Calculated properties

CHf2N (I41/amd) was studied in r²SCAN-L, where its average DOS within approximately ±0.4 eV of the Fermi level equals 0.212 states/eV per atom and its ΔE vs. Pmm2 order equals -10.52 meV/atom.
C20H20AsF6O4S12 (P-1) (at 2 GPa) was studied in HSE06+D3(BJ), where its average DOS within approximately ±0.4 eV of the Fermi level equals 0.056 states/eV per atom.
Within DFT-LDA, Sb2Se6Sn3 (P-31m) is found to have an average DOS within approximately ±0.4 eV of the Fermi level of 0.146 states/eV per atom.
In7Pt4Rh2Sn (Pm) (+0.8% uniaxial strain along [100]) was studied in DFT (PBEsol), where its average DOS within approximately ±0.4 eV of the Fermi level equals 0.501 states/eV per atom, its strain energy per atom equals 0.069 meV/atom and its σ (uniaxial, tension positive) equals 0.214 GPa.
Pt3S4Se6Ta2 (P3m1) was studied in r²SCAN-L, where its average DOS within approximately ±0.4 eV of the Fermi level equals 0.322 states/eV per atom.
Within optB88-vdW, MoReSe8W2 (Imm2) is found to have an average DOS within approximately ±0.4 eV of the Fermi level of 0.233 states/eV per atom.
Within BEEF-vdW, Cu2Ga2HfZr (P-6m2) (-1% uniaxial strain along [0001]) is found to have an average DOS within approximately ±0.4 eV of the Fermi level of 0.683 states/eV per atom, a strain energy per atom of 0.355 meV/atom and a σ (uniaxial, tension positive) of -0.860 GPa.
CuSb3Sn2 (Cc) (at 4 GPa) was studied in DFT (PBEsol), where its average DOS within approximately ±0.4 eV of the Fermi level equals 0.158 states/eV per atom.
Within r2SCAN meta-GGA, TiNbRh6In4 (Cmmm) is found to have an average DOS within approximately ±0.4 eV of the Fermi level of 0.631 states/eV per atom.
Within DFT (PBEsol), C6Ta3Ti2W (P-3m1) (+1% uniaxial strain along [11-20], other dimensions held) is found to have an average DOS within approximately ±0.4 eV of the Fermi level of 0.329 states/eV per atom, a strain energy per atom of 1.972 meV/atom and a σ (uniaxial, tension positive) of 5.791 GPa.
Within DFT (PBEsol), NbSn2 (Fddd) (at 2 GPa) is found to have an average DOS within approximately ±0.4 eV of the Fermi level of 0.520 states/eV per atom.
Ti3ZrBi2P2 (P3m1) (P3m1 order with 27% unlike pairs) was studied in HSE06 hybrid DFT, where its average DOS within approximately ±0.4 eV of the Fermi level equals 0.355 states/eV per atom.
Ba2Nb5O9 (P4/mmm) (+0.75% biaxial strain in the (100) plane) was studied in BLYP, where its average DOS within approximately ±0.4 eV of the Fermi level equals 0.214 states/eV per atom.
N3TiY2 (Cmmm) was studied in WC, where its average DOS within approximately ±0.4 eV of the Fermi level equals 0.281 states/eV per atom.
AsGa4NP2 (P3m1) (P3m1 order with 20% unlike pairs) was studied in rMS-RPBEl, where its average DOS within approximately ±0.4 eV of the Fermi level equals 0.054 states/eV per atom.
S6Se4Sn4Ta (P3m1) was studied in optB86b-vdW, where its average DOS within approximately ±0.4 eV of the Fermi level equals 0.196 states/eV per atom.